Q: What does r2SCAN give for amorphous In-Sb oxide (In:Sb = 5:1) (remark: a learned potential made the glass; not checked against measurements; sensitive to soft modes)?
A: The ionic part of the static dielectric constant is 12.4.

Task: estimate the r2SCAN result for amorphous quaternary In-Al-Zn-O oxide, In:Al:Zn = 1:1:1 by atom count (remark: a learned potential made the glass; not checked against measurements; sensitive to soft modes).
Answer: ionic part of the static dielectric constant 7.9

Task: estimate the r2SCAN result for amorphous In-Ga-Mg oxide (In:Ga:Mg = 1:1:1) (remark: a learned potential made the glass; not checked against measurements; sensitive to soft modes).
Answer: ionic part of the static dielectric constant 8.7

Task: estimate the r2SCAN result for amorphous In-Ga-Zn oxide (In:Ga:Zn = 1:4:1) (remark: a learned potential made the glass; sensitive to soft modes).
Answer: ionic part of the static dielectric constant 8.5

Q: What does r2SCAN give for amorphous In-Si oxide (In:Si = 14:1) (remark: a learned potential made the glass; not checked against measurements; sensitive to soft modes)?
A: The ionic part of the static dielectric constant is 11.2.

Q: What does r2SCAN give for amorphous Sn-Zn oxide (Sn:Zn = 1:2) (remark: a learned potential made the glass; not checked against measurements; sensitive to soft modes)?
A: The ionic part of the static dielectric constant is 10.8.

Q: What does r2SCAN give for amorphous ternary In-Sn-O oxide, In:Sn = 1:1 by atom count (remark: a learned potential made the glass; not checked against measurements; sensitive to soft modes)?
A: The ionic part of the static dielectric constant is 11.3.

Q: What does r2SCAN give for amorphous InGaZnO4 (cooled at 270 K/ps) (remark: a learned potential made the glass; sensitive to soft modes)?
A: The ionic part of the static dielectric constant is 8.7.